Simulation summary

- wurtzite AlN [P63mc], B on Al's site next to interstitial N, charge +1, spin 1, about Cs symmetry, nucleus: Al with 4 N at 1.87 to 1.90 Å, 4.2 Å from the atom with the most spin, mean of 2 alike: PBEsol on HSE06 geometries (remark: the ground state is unsure; the isotropic part lacks core polarization) ²⁷Al isotropic hyperfine coupling constant 9.03 MHz, axial part b of the aluminum-27 hyperfine interaction (A∥ = A_iso + 2b) 1.08 MHz
- α-Al2O3 [R-3c], F on O's site next to Zr on Al's site, charge -1, spin 1/2, about C1 symmetry, nucleus: Al with 5 O at 1.81 to 2.06 Å, 2.67 Å from the atom with the most spin: HSE06 hybrid DFT (remark: the isotropic part lacks core polarization) ²⁷Al isotropic hyperfine coupling constant 112 MHz, axial part b of the aluminum-27 hyperfine interaction (A∥ = A_iso + 2b) 8.84 MHz
- HfZrO4 [Pc], Al on Zr's site next to W on Hf's site, polar orthorhombic phase, Hf and Zr in alternate (001) planes, charge -2, spin 3/2, about C1 symmetry, nucleus: Al with 6 O at 1.87 to 2.08 Å, part of the defect, 3.62 Å from the atom with the most spin: HSE06 hybrid DFT (remark: the isotropic part lacks core polarization) ²⁷Al isotropic hyperfine coupling constant 12.1 MHz, axial part b of the aluminum-27 hyperfine interaction (A∥ = A_iso + 2b) 0.82 MHz